DFT results

[PBEsol] TiRh₂Zn (P4/mmm, no. 123): resistivity times mean free path, ρλ (in the basal plane) = 28.34 10⁻¹⁶ Ω m², Poisson's ratio (Hill average) = 0.333, longitudinal speed of sound in a polycrystal = 5.706 km/s, transverse speed of sound in a polycrystal = 2.853 km/s, elastic Debye temperature = 398.0 K
[PBEsol] Zr2Ru3Si (R-3m): resistivity times mean free path, ρλ (in the basal plane) = 13.52 10⁻¹⁶ Ω m², resistivity times mean free path, ρλ (along c) = 8.257 10⁻¹⁶ Ω m², Poisson's ratio (Hill average) = 0.363, longitudinal speed of sound in a polycrystal = 5.788 km/s, transverse speed of sound in a polycrystal = 2.681 km/s, elastic Debye temperature = 359.3 K
[PBEsol] Ba2AlAu (P3m1), on the lattice of Ba2MgAu: resistivity times mean free path, ρλ (in the basal plane) = 19.89 10⁻¹⁶ Ω m², resistivity times mean free path, ρλ (along c) = 33.77 10⁻¹⁶ Ω m²
[r2SCAN] LuSc₂N (R-3m, no. 166): resistivity times mean free path, ρλ (in the basal plane) = 15.73 10⁻¹⁶ Ω m², resistivity times mean free path, ρλ (along c) = 10.13 10⁻¹⁶ Ω m²